r2SCAN run on ThRh₂Si₂(001) surface [I4/mmm, no. 139] finished: E_vac − E_F = 2.62 eV
r2SCAN run on HfVB₄ [P6/mmm, no. 191] finished: cell volume per atom = 8.8 Å^3/atom